{"compound": "4H-SiC", "system": "lithium on the carbon site, 4H phase, k site of the C sublattice, net charge -1, off-center relaxation of Li to a vacancy–interstitial-type geometry", "method": "r²SCAN", "distance from Li to Si (the 3rd nearest Si among the neighbors of Li and of its starting site) [Å]": 2.19, "stretching force constant between Li and Si (the 3rd nearest Si among the neighbors of Li and of its starting site) [eV/Å²]": 5.9, "distance from Li to Si (the 4th to 6th nearest Si among the neighbors of Li and of its starting site) [Å]": 2.45, "stretching force constant between Li and Si (the 4th to 6th nearest Si among the neighbors of Li and of its starting site) [eV/Å²]": 2.9, "distance from Li to Si (the 7th nearest Si among the neighbors of Li and of its starting site) [Å]": 2.71, "stretching force constant between Li and Si (the 7th nearest Si among the neighbors of Li and of its starting site) [eV/Å²]": 1.2}